Computed values

We ran r2SCAN meta-GGA on C49 HfSi₂ and found that its mass density is 8.03 g/cm^3, its energy relative to the most stable decomposition products is 10 meV per atom, its E_coh is 5.79 eV atom⁻¹ and its electronic density of states at the Fermi level N(E_F) is 0.21 per eV per atom. In experiments on it, the density is 8.03 g/cm³ (theoretical density).